Computed values

a single Cu adatom at an A step (with a square microfacet), with Al in every second site of its edge, of Cu(111) / transition-state theory on r2SCAN+rVV10 (remark: this method missed its lab check on barriers; the added element's arrangement is assumed) / edge-diffusion jump rate per path along the base of the step at 25 °C 980000 s⁻¹ / edge-diffusion jump rate per path along the base of the step at 100 °C 2.1e+07 s⁻¹ / edge-diffusion jump rate per path along the base of the step at 250 °C 6.7e+08 s⁻¹ / edge-diffusion jump rate per path along the base of the step at 400 °C 4.6e+09 s⁻¹
lone rhodium adatom at a B step on Rh(111) whose edge has manganese in every second site / transition-state theory on RPBE with PBEsol's prefactor (remark: the same calculation in r2SCAN+rVV10 missed its lab check on barriers; the adatom is metastable, as it's lower once it enters or rearranges the surface; the added element's arrangement is assumed) / edge-diffusion jump rate per path along the base of the step at 25 °C 11000 s⁻¹ / edge-diffusion jump rate per path along the base of the step at 100 °C 460000 s⁻¹ / edge-diffusion jump rate per path along the base of the step at 250 °C 3.3e+07 s⁻¹ / edge-diffusion jump rate per path along the base of the step at 400 °C 3.6e+08 s⁻¹
a single Ru adatom at a B step (with a triangular microfacet), with Al in every third site of its edge, of Ru(0001) / transition-state theory on PBEsol (remark: the same calculation in r2SCAN+rVV10 missed its lab check on barriers; functionals disagree on its spin; the added element's arrangement is assumed) / edge-diffusion jump rate per path along the base of the step at 25 °C 0.092 s⁻¹ / edge-diffusion jump rate per path along the base of the step at 100 °C 41 s⁻¹ / edge-diffusion jump rate per path along the base of the step at 250 °C 44000 s⁻¹ / edge-diffusion jump rate per path along the base of the step at 400 °C 2.1e+06 s⁻¹
lone iridium adatom at a B step on Ir(111) whose edge has silver in every second site / transition-state theory on PBEsol with r2SCAN+rVV10's prefactor (remark: the same calculation in r2SCAN+rVV10 missed its lab check on barriers; the adatom is metastable, as it's lower once it enters or rearranges the surface; the added element's arrangement is assumed) / edge-diffusion jump rate per path along the base of the step at 25 °C 5.8 s⁻¹ / edge-diffusion jump rate per path along the base of the step at 100 °C 1200 s⁻¹ / edge-diffusion jump rate per path along the base of the step at 250 °C 510000 s⁻¹ / edge-diffusion jump rate per path along the base of the step at 400 °C 1.5e+07 s⁻¹